compound & symmetry & method & result \\
\hline
Ca₂AsH & P4/nmm & r²SCAN & density-of-states mass of conduction electrons 0.97 m_e; electron effective density of states (Nc) at 300 K 2.4e+19 per cm³; splitting between the lowest and second-lowest conduction bands 0.00 eV; hole effective mass 0.57 m_e; density-of-states mass m_d* for holes 1.3 m_e; valence band effective density of states N_v at 300 K 3.5e+19 per cm³ \\
Rb₃AsS₄ & I-43m & r2SCAN+rVV10 & density-of-states mass of conduction electrons 0.85 m_e; electron effective density of states (Nc) at 300 K 2e+19 per cm³; splitting between the lowest and second-lowest conduction bands 2.21 eV; hole effective mass 2.4 m_e; density-of-states mass m_d* for holes 4.4 m_e; valence band effective density of states N_v at 300 K 2.3e+20 per cm³ \\
C2H12FN6O3P & Cm & r2SCAN+rVV10 & density-of-states mass of conduction electrons 1.0 m_e; electron effective density of states (Nc) at 300 K 2.5e+19 per cm³; splitting between the lowest and second-lowest conduction bands 0.17 eV; hole effective mass 3.4 m_e; density-of-states mass m_d* for holes 4.5 m_e; valence band effective density of states N_v at 300 K 2.4e+20 per cm³ \\
Tl3TcF7 & Cm & r2SCAN+rVV10 & density-of-states mass of conduction electrons 16 m_e; electron effective density of states (Nc) at 300 K 1.6e+21 per cm³; splitting between the lowest CB and the next like-spin CB 0.00 eV; hole effective mass 8.1 m_e; density-of-states mass m_d* for holes 7.6 m_e; valence band effective density of states N_v at 300 K 5.3e+20 per cm³ \\
Cs₂LiNbSe₄ & Fddd & r2SCAN+rVV10 & density-of-states mass of conduction electrons 1.2 m_e; electron effective density of states (Nc) at 300 K 3.5e+19 per cm³; splitting between the lowest and second-lowest conduction bands 0.12 eV; hole effective mass 1.9 m_e; density-of-states mass m_d* for holes 3.4 m_e; valence band effective density of states N_v at 300 K 1.6e+20 per cm³ \\
Rb₃CoRh₂Se₆ & C2/m & r²SCAN & density-of-states mass of conduction electrons 1.4 m_e; electron effective density of states (Nc) at 300 K 4e+19 per cm³; splitting between the lowest and second-lowest conduction bands 0.22 eV; hole effective mass 1.5 m_e; density-of-states mass m_d* for holes 6.1 m_e; valence band effective density of states N_v at 300 K 3.8e+20 per cm³ \\
Rb₂NiCrSe₄ & Fddd & r2SCAN+rVV10 & density-of-states mass of conduction electrons 13 m_e; electron effective density of states (Nc) at 300 K 1.1e+21 per cm³; splitting between the lowest CB and the next like-spin CB 0.00 eV; hole effective mass 4.2 m_e; density-of-states mass m_d* for holes 5.9 m_e; valence band effective density of states N_v at 300 K 3.6e+20 per cm³ \\
Zr₃Pd₄Bi₄ & I-42m & r²SCAN & density-of-states mass of conduction electrons 0.35 m_e; electron effective density of states (Nc) at 300 K 5.2e+18 per cm³; splitting between the lowest and second-lowest conduction bands 0.16 eV; hole effective mass 0.62 m_e; density-of-states mass m_d* for holes 1.8 m_e; valence band effective density of states N_v at 300 K 5.9e+19 per cm³ \\
Fr₂CuCl₅ & I4mm & r2SCAN+rVV10 & density-of-states mass of conduction electrons 9.8 m_e; electron effective density of states (Nc) at 300 K 7.7e+20 per cm³; splitting between the lowest and second-lowest conduction bands 4.42 eV; hole effective mass 2.4 m_e; density-of-states mass m_d* for holes 2.5 m_e; valence band effective density of states N_v at 300 K 9.7e+19 per cm³ \\
NiAl₂S₄ & P4₁22 & r²SCAN & density-of-states mass of conduction electrons 5.7 m_e; electron effective density of states (Nc) at 300 K 3.4e+20 per cm³; splitting between the lowest CB and the next like-spin CB 0.01 eV; hole effective mass 1.7 m_e; density-of-states mass m_d* for holes 3.8 m_e; valence band effective density of states N_v at 300 K 1.8e+20 per cm³ \\
Rb2CdSnO4 & I-4 & r²SCAN & density-of-states mass of conduction electrons 0.37 m_e; electron effective density of states (Nc) at 300 K 5.8e+18 per cm³; splitting between the lowest and second-lowest conduction bands 3.98 eV; hole effective mass 3.0 m_e; density-of-states mass m_d* for holes 2.9 m_e; valence band effective density of states N_v at 300 K 1.3e+20 per cm³ \\
Lu₆IrO₁₂ & R-3 & r²SCAN & density-of-states mass of conduction electrons 10 m_e; electron effective density of states (Nc) at 300 K 8.5e+20 per cm³; splitting between the lowest CB and the next like-spin CB 0.00 eV; hole effective mass 6.2 m_e; density-of-states mass m_d* for holes 6.0 m_e; valence band effective density of states N_v at 300 K 3.7e+20 per cm³ \\
Cs₃Zr₂P₅S₁₈ & Cc & r2SCAN+rVV10 & density-of-states mass of conduction electrons 4.8 m_e; electron effective density of states (Nc) at 300 K 2.6e+20 per cm³; splitting between the lowest and second-lowest conduction bands 0.00 eV; hole effective mass 11 m_e; density-of-states mass m_d* for holes 6.8 m_e; valence band effective density of states N_v at 300 K 4.5e+20 per cm³ \\
BiCuTeO₆ & P2/c & r²SCAN & density-of-states mass of conduction electrons 5.2 m_e; electron effective density of states (Nc) at 300 K 3e+20 per cm³; splitting between the lowest CB and the next like-spin CB 0.02 eV; hole effective mass 5.4 m_e; density-of-states mass m_d* for holes 4.2 m_e; valence band effective density of states N_v at 300 K 2.1e+20 per cm³ \\
Tl₂ZnGeCl₆ & R-3 & r2SCAN+rVV10 & density-of-states mass of conduction electrons 0.76 m_e; electron effective density of states (Nc) at 300 K 1.7e+19 per cm³; splitting between the lowest and second-lowest conduction bands 1.64 eV; hole effective mass 0.87 m_e; density-of-states mass m_d* for holes 2.3 m_e; valence band effective density of states N_v at 300 K 8.7e+19 per cm³ \\
Bi2CoAlO6 & R3 & r2SCAN+U & density-of-states mass of conduction electrons 2.1 m_e; electron effective density of states (Nc) at 300 K 7.8e+19 per cm³; splitting between the lowest and second-lowest conduction bands 0.75 eV; hole effective mass 1.8 m_e; density-of-states mass m_d* for holes 2.5 m_e; valence band effective density of states N_v at 300 K 9.9e+19 per cm³ \\
Ce3Si2S8Cl & C2/c & r²SCAN & density-of-states mass of conduction electrons 33 m_e; electron effective density of states (Nc) at 300 K 4.8e+21 per cm³; splitting between the lowest CB and the next like-spin CB 0.00 eV; density-of-states mass m_d* for holes 31 m_e; valence band effective density of states N_v at 300 K 4.3e+21 per cm³; valence-band separation E_v1 − E_v2 within the VBM spin channel 0.00 eV \\
BiZrCl2 & P-1 & r2SCAN+rVV10 & density-of-states mass of conduction electrons 1.6 m_e; electron effective density of states (Nc) at 300 K 5.1e+19 per cm³; splitting between the lowest and second-lowest conduction bands 0.27 eV; hole effective mass 0.93 m_e; density-of-states mass m_d* for holes 3.5 m_e; valence band effective density of states N_v at 300 K 1.6e+20 per cm³ \\
SrSbO₂Br & Cmcm & r²SCAN & density-of-states mass of conduction electrons 1.1 m_e; electron effective density of states (Nc) at 300 K 2.8e+19 per cm³; splitting between the lowest and second-lowest conduction bands 0.67 eV; hole effective mass 2.3 m_e; density-of-states mass m_d* for holes 5.1 m_e; valence band effective density of states N_v at 300 K 2.9e+20 per cm³ \\
Y₄N₂Te₂Se & C2/m & r²SCAN & density-of-states mass of conduction electrons 1.0 m_e; electron effective density of states (Nc) at 300 K 2.5e+19 per cm³; splitting between the lowest and second-lowest conduction bands 1.47 eV; hole effective mass 0.36 m_e; density-of-states mass m_d* for holes 0.97 m_e; valence band effective density of states N_v at 300 K 2.4e+19 per cm³ \\
C₁₄H₂₈N₁₂O₁₀ & P-1 & r2SCAN+rVV10 & density-of-states mass of conduction electrons 3.4 m_e; electron effective density of states (Nc) at 300 K 1.6e+20 per cm³; splitting between the lowest and second-lowest conduction bands 0.06 eV; hole effective mass 8.4 m_e; density-of-states mass m_d* for holes 9.4 m_e; valence band effective density of states N_v at 300 K 7.3e+20 per cm³ \\
Cs₂MnF₅ & P4/mmm & r2SCAN+U & density-of-states mass of conduction electrons 16 m_e; electron effective density of states (Nc) at 300 K 1.6e+21 per cm³; splitting between the lowest CB and the next like-spin CB 1.93 eV; hole effective mass 3.1 m_e; density-of-states mass m_d* for holes 12 m_e; valence band effective density of states N_v at 300 K 1e+21 per cm³ \\
ThRhBi & F-43m & r2SCAN+rVV10 & density-of-states mass of conduction electrons 0.67 m_e; electron effective density of states (Nc) at 300 K 1.4e+19 per cm³; splitting between the lowest and second-lowest conduction bands 0.45 eV; hole effective mass 0.34 m_e; density-of-states mass m_d* for holes 1.0 m_e; valence band effective density of states N_v at 300 K 2.6e+19 per cm³ \\
alpha-Na2S2 & P-62m & r²SCAN & density-of-states mass of conduction electrons 1.0 m_e; electron effective density of states (Nc) at 300 K 2.5e+19 per cm³; splitting between the lowest and second-lowest conduction bands 0.13 eV; hole effective mass 1.3 m_e; density-of-states mass m_d* for holes 2.4 m_e; valence band effective density of states N_v at 300 K 9.5e+19 per cm³ \\
RbLuSe₄ & P4/nbm & r2SCAN+rVV10 & density-of-states mass of conduction electrons 2.1 m_e; electron effective density of states (Nc) at 300 K 7.7e+19 per cm³; splitting between the lowest and second-lowest conduction bands 0.25 eV; hole effective mass 0.44 m_e; density-of-states mass m_d* for holes 1.1 m_e; valence band effective density of states N_v at 300 K 2.8e+19 per cm³ \\
RbYHgTe₃ & Cmcm & r2SCAN+rVV10 & density-of-states mass of conduction electrons 0.30 m_e; electron effective density of states (Nc) at 300 K 4.1e+18 per cm³; splitting between the lowest and second-lowest conduction bands 0.55 eV; hole effective mass 0.42 m_e; density-of-states mass m_d* for holes 0.65 m_e; valence band effective density of states N_v at 300 K 1.3e+19 per cm³ \\
Li₂Pt(OH)₆ & P2₁/c & r²SCAN & density-of-states mass of conduction electrons 4.5 m_e; electron effective density of states (Nc) at 300 K 2.4e+20 per cm³; splitting between the lowest and second-lowest conduction bands 0.00 eV; hole effective mass 16 m_e; density-of-states mass m_d* for holes 19 m_e; valence band effective density of states N_v at 300 K 2.1e+21 per cm³ \\
Sr6Sn2NF & Fm-3m & r2SCAN+rVV10 & density-of-states mass of conduction electrons 0.22 m_e; electron effective density of states (Nc) at 300 K 2.6e+18 per cm³; splitting between the lowest and second-lowest conduction bands 0.00 eV; hole effective mass 0.095 m_e; density-of-states mass m_d* for holes 0.32 m_e; valence band effective density of states N_v at 300 K 4.6e+18 per cm³ \\
Na₃CoO₂ & P4₂/mnm & r²SCAN & density-of-states mass of conduction electrons 1.4 m_e; electron effective density of states (Nc) at 300 K 4.2e+19 per cm³; splitting between the lowest CB and the next like-spin CB 0.25 eV; density-of-states mass m_d* for holes 33 m_e; valence band effective density of states N_v at 300 K 4.8e+21 per cm³; valence-band separation E_v1 − E_v2 within the VBM spin channel 0.00 eV \\
Ca₂MgSn₃Te₆ & C2/m & r2SCAN+rVV10 & density-of-states mass of conduction electrons 1.2 m_e; electron effective density of states (Nc) at 300 K 3.3e+19 per cm³; splitting between the lowest and second-lowest conduction bands 0.80 eV; hole effective mass 0.29 m_e; density-of-states mass m_d* for holes 0.27 m_e; valence band effective density of states N_v at 300 K 3.6e+18 per cm³ \\
CsKNbF₆ & P-31c & r²SCAN & density-of-states mass of conduction electrons 34 m_e; electron effective density of states (Nc) at 300 K 4.9e+21 per cm³; splitting between the lowest CB and the next like-spin CB 0.00 eV; opposite-spin CB edge relative to the overall CB minimum 0.43 eV; density-of-states mass m_d* for holes 23 m_e; valence band effective density of states N_v at 300 K 2.7e+21 per cm³ \\
YBiO3 & C2/c & r²SCAN & density-of-states mass of conduction electrons 0.70 m_e; electron effective density of states (Nc) at 300 K 1.5e+19 per cm³; splitting between the lowest and second-lowest conduction bands 0.48 eV; hole effective mass 5.6 m_e; density-of-states mass m_d* for holes 11 m_e; valence band effective density of states N_v at 300 K 8.8e+20 per cm³ \\